Calculated properties

## Sr12Na4K2O15 in I4/mmm
r²SCAN+rVV10 results
net magnetic moment μ: 0.00 μB per atom